Within GGA-PBEsol, orthorhombic W2MoSi6(001) (space group C222, #21) (6.6 Å thin film) (remark: doubtful: it includes the strain energy of another functional's geometry) is found to have a surface energy σ of 2.36 J/m².
LiInTe2 (space group P3m1) was studied in GGA-PBE, where its cell volume per atom equals 33.8 Å³ per atom.
Within GGA-PBEsol, a substitutional Ga impurity at the Zn site (site 2 of 2) in trigonal ordered Mg0.5Zn0.5O (space group P3m1, #156) (1 out of 8) is found to have a length of lattice vector a of 3.265 Å, a c of 10.35 Å, a ⟨dNN⟩ (dopant site, 4-fold coordination) of 1.896 Å and a ΔV_atom/V_atom of 0.901 %.
A neutral Ti antisite on the Ge site (next to 4 Hf, 2 Si and 3 Ti) in triclinic ordered Hf0.5Ti0.5Si0.5Ge0.5 (space group P1, #1) (32-site supercell) was studied in GGA-PBE, where its near-Fermi-level density of states (DOS, window half-width ≈ 0.4 eV) equals 0.492 states/eV per atom.